Task: estimate the r2SCAN + Boltzmann transport with a constant mean free path result for rock-salt tantalum(IV) carbide (r2SCAN structure) (remark: this method missed its lab check).
Answer: effective carrier density derived from the magnitude of the averaged Hall coefficient at 295 K 6.49 ×10²² cm⁻³ and Hall mobility per nanometre of carrier mean free path (T = 295 K) 1.38 cm² V⁻¹ s⁻¹

Q: What does PBEsol + Boltzmann transport with a constant mean free path give for L21 Ni2NbAl (r2SCAN structure) (remark: the same calculation in r2SCAN missed its lab check; the lattice has imaginary phonons at 295 K in one or more functionals)?
A: The effective carrier density derived from the magnitude of the averaged Hall coefficient at 295 K is 2.10 ×10²² cm⁻³ and the Hall mobility per nanometre of carrier mean free path (T = 295 K) is 2.34 cm² V⁻¹ s⁻¹.

Task: estimate the r2SCAN + Boltzmann transport with a constant mean free path result for Zr5Sn3P in P6_3/mcm (r2SCAN structure) (remark: this method missed its lab check).
Answer: effective carrier density derived from the magnitude of the averaged Hall coefficient at 295 K 0.945 ×10²² cm⁻³ and Hall mobility per nanometre of carrier mean free path (T = 295 K) 2.66 cm² V⁻¹ s⁻¹

Q: What does LAK + Boltzmann transport with a constant mean free path give for LuZnSn2 in P4/nmm (r2SCAN structure) (remark: the same calculation in r2SCAN missed its lab check)?
A: The effective carrier density derived from the magnitude of the averaged Hall coefficient at 295 K is 2.23 ×10²² cm⁻³ and the Hall mobility per nanometre of carrier mean free path (T = 295 K) is 1.94 cm² V⁻¹ s⁻¹.